Cr₈Ru (I4/mmm), neutral point defect Cᵢ, 27-atom cell by PBEsol → density of states within about 0.4 eV of the Fermi level 1.003 states/eV per atom